First-principles data

cubic Al₂NiTi₃C [Fd3̄m, no. 227] by r²SCAN -> Ti 3d electron count per atom (filled states) 2.8, centroid of the occupied Ti 3d PDOS (EF = 0) -1.87 eV, Ni 3d electron count per atom (filled states) 8.8, centroid of the occupied Ni 3d PDOS (EF = 0) -2.25 eV, Al 3p electron count per atom (filled states) 2.6, centroid of the occupied Al 3p PDOS (EF = 0) -3.00 eV
monoclinic AgFeY₃ [P2₁/m, no. 11] by r²SCAN -> G 22.3 GPa, Young's modulus E 59.2 GPa, negative ratio of transverse to axial strain 0.33, density 5.64 g cm⁻³, bulk modulus 56.5 GPa, universal elastic anisotropy (AU) 0.60